First-principles data

* C18H14N4 (P-1): r2SCAN+rVV10 theoretical VBM–CBM gap 3.01 eV
* HfZrS4 (hafnium zirconium sulfide) (C2/m, #12): r2SCAN+rVV10 theoretical VBM–CBM gap 1.15 eV